Compound, Symmetry, Functional, Calculated band gap [eV]
Pu2TeF4, #166, DFT-HSE06, 1.36
Fe2TcBr8, #12, DFT-HSE06, 1.68
V3W(PO4)6, #1, DFT-HSE06, 2.75
K3Tl3NiBr8, R-3m, r2SCAN+U+rVV10, 2.33
Cs2Rb2KCuSb2, #166, DFT-HSE06, 1.54
SrV4S7, #14, DFT-HSE06, 0.99
C16H10BrF3N2O, #2, DFT-HSE06, 4.15
RbSrCrO4, #11, DFT-HSE06, 2.30
AgPdTe3, #2, r2SCAN+rVV10, 0.00
α-quartz-type FePO4, P3121, DFT-HSE06, 4.19
LaSnTe, P4/nmm, DFT-HSE06, 0.00
InTi4Te8, #166, DFT-HSE06, 0.00
Cs2Ag2PuSe4, #12, DFT-HSE06, 0.73
Pu2Cl2F3, C2/m, r2SCAN+U, 0.90
Ba2LuAuO6, Fm-3m, DFT-HSE06, 3.13
FePdBr5, #15, DFT-HSE06, 1.52